First-principles data

With r2SCAN+rVV10, we obtain for RbBi2Cl7 [Cmmm] a hull distance of 57 meV/atom, an E_coh per atom of 2.94 eV atom⁻¹, a mass density of 3.94 g/cm^3 and a DFT+SOC formation energy of -1.339 eV atom⁻¹. Calculations on Tl2Ag2MnO6 [C2/m] with r²SCAN yield a hull distance of 73 meV/atom, an E_coh per atom of 3.63 eV atom⁻¹, a mass density of 7.63 g/cm^3 and a DFT+SOC formation energy of -0.867 eV atom⁻¹. Calculations on NiNb3(PO4)6 [P1] with r2SCAN+U yield an elastic constant C44 of 41.8 GPa, an elastic constant C55 of 24.6 GPa, an elastic constant C66 of 41.3 GPa, an elastic constant C14 of 4.4 GPa, an elastic constant C15 of 5.2 GPa and an elastic constant C16 of 2.3 GPa. Calculations on Ba2SiS4 (barium orthothiosilicate) [P21/m] with r2SCAN+rVV10 yield an elastic constant C11 of 61.2 GPa, an elastic constant C12 of 14.8 GPa, an elastic constant C13 of 27.1 GPa, an elastic constant C22 of 74.1 GPa, an elastic constant C23 of 20.8 GPa and an elastic constant C33 of 65.3 GPa. With r²SCAN, we obtain for MgSO4 (anhydrous magnesium sulfate) [Pmn21] a VB1–VB2 splitting of 0.21 eV. Calculations on SrY2AgAu2In3 [Amm2] with r²SCAN yield an average QTAIM charge of Sr of 1.34 e, an average QTAIM charge of Y of 1.72 e, an average QTAIM charge of Ag of -0.86 e, an average QTAIM charge of Au of -1.62 e and an average QTAIM charge of In of -0.22 e. With r²SCAN, we obtain for PtRhSbO6 [P-31c] an effective mass of electrons of 1.30 m₀. Calculations on MnPO4 [Pnma] with r2SCAN+U shifted to the HSE06 gap yield an absorption threshold for vertical transitions at α = 1 μm⁻¹ of 2.98 eV, a computed absorption onset energy minus bandgap of 0.01 eV, an absorption threshold for vertical transitions at α = 10 μm⁻¹ of 3.21 eV, an α_direct at λ = 589 nm of 0.00 per μm and an ideal solar cell efficiency η (thickness L = 0.5 μm, direct absorption) of 4.7 %. Calculations on Fe4Pd5Pt4 [I4/m] with r²SCAN yield an occupation n_3d per Fe atom of 6.4, a DOS-weighted average of E − EF over occupied Fe 3d states of -3.97 eV, an occupation n_4d per Pd atom of 9.3, a DOS-weighted average of E − EF over occupied Pd 4d states of -3.24 eV, an occupation n_5d per Pt atom of 9.1 and a DOS-weighted average of E − EF over occupied Pt 5d states of -3.40 eV. Calculations on La2Rh3PtSi4 [P-4m2] with r²SCAN yield an interband part of Im ε(ω) at a photon energy of 0.5 eV of 61, an interband part of Im ε(ω) at a photon energy of 0.75 eV of 51, an interband part of Im ε(ω) at a photon energy of 1 eV of 37, an interband part of Im ε(ω) at a photon energy of 1.25 eV of 26, an interband part of Im ε(ω) at a photon energy of 1.5 eV of 21 and an interband part of Im ε(ω) at a photon energy of 2 eV of 13. Calculations on Ni5CuB2 [Immm] with r²SCAN yield a reflectivity at 450 nm of 49 %, a reflectivity at 550 nm of 53 %, a reflectivity at 633 nm of 56 % and a reflectivity at 650 nm of 56 %. Calculations on ZnO [Pm-3n] with r2SCAN with spin–orbit coupling yield a SOC-induced split-off energy of the valence band of 0.029 eV, a valence-band spin splitting of 0.00 meV, a k-linear spin-splitting coefficient of the valence band of 0.00 eV Å, a conduction-band spin splitting of 0.00 meV and a conduction-band spin-splitting constant α of 0.00 eV Å. Calculations on NiIrPt2 [R3m] with r²SCAN yield an average QTAIM charge of Ni of 0.40 e, an average QTAIM charge of Ir of -0.12 e and an average QTAIM charge of Pt of -0.14 e. Calculations on Fe3Rh4Ga [P4/mmm] with r²SCAN yield a volume-specific absorption cross-section σ_abs/V of a small sphere in H₂O (400–700 nm) of 9.7 μm²/μm³ and a volume-specific absorption cross-section σ_abs/V of a small sphere in H₂O (700–1350 nm) of 4.0 μm²/μm³. With r²SCAN, we obtain for LuNiAl2 [Cmcm] an occupation n_5d per Lu atom of 2.3, a DOS-weighted average of E − EF over occupied Lu 5d states of -2.49 eV, an occupation n_4f per Lu atom of 14, a DOS-weighted average of E − EF over occupied Lu 4f states of -4.67 eV, an occupation n_3d per Ni atom of 8.9 and a DOS-weighted average of E − EF over occupied Ni 3d states of -2.23 eV. With r²SCAN, we obtain for SrCa2Ga6 [P6/mmm] a NN Ga–Ga separation of 2.43 angstrom, a first-neighbor distance r(Ca–Ga) of 3.35 angstrom and a first-neighbor distance r(Sr–Ga) of 3.36 angstrom. Calculations on Nb6InSb [Pm-3] with r²SCAN yield a net magnetic moment μ of 0.07 Bohr magnetons per atom. Calculations on MnRu5 [Cm] with r²SCAN yield a maximum spin moment within an atomic sphere of 3.30 μB. Calculations on AuS (gold monosulfide) [C2/m] with HSE yield a computed direct gap Eg^dir of 1.84 eV, a computed electronic band gap Eg with SOC included of 0.66 eV and a computed spin-orbit-corrected direct band-gap energy of 1.84 eV. Calculations on Fe3(P2O7)2 [P1] with r2SCAN+U yield an effective valence band density of states (300 K) of 1.8e+21 cm^-3, a separation of the two highest valence bands in the VBM spin channel of 1.69 eV and an energy distance to the opposite-spin VBM of 1.43 eV. Calculations on Ta2Nb5Sn [I4/mmm] with r²SCAN yield a density of states at the Fermi level with spin-orbit coupling of 1.06 per eV per atom. Calculations on Ti2AgC [R-3m] with r²SCAN yield an ε1 at 633 nm of -1.7 and an Im(ε) at 633 nm of 8.4. Calculations on Ca2AlSi2 [P4/mbm] with r²SCAN yield an avg. Bader vol. (Ca) of 14.1 Å^3, an avg. Bader vol. (Al) of 19.9 Å^3 and an avg. Bader vol. (Si) of 29.8 Å^3. Calculations on RbBaZnF6 [Imma] with r²SCAN yield a hull distance of 36 meV/atom, an E_coh per atom of 4.00 eV atom⁻¹ and a mass density of 4.11 g/cm^3.